- FeNi5Ga2 [I4/mmm], (100) face, 5.5 Å thick layer: hybrid DFT (HSE06) calculated electronic band gap 0.00 eV